Calculated properties

- slab model of the orthorhombic Pca21 Hf$_{0.5}$Zr$_{0.5}$O$_2$ (101) surface (free-standing, 8 cation layers), polar axis: c, ordering: alternate Hf and Zr planes, adsorbate loading per face: 3 HCl per 37 Å²: r2SCAN+rVV10 (remark: not checked against measurements; it may have no barrier to the lower form; only metastable) d_7,8 (cation layers numbered from the P+ surface) 1.916 Å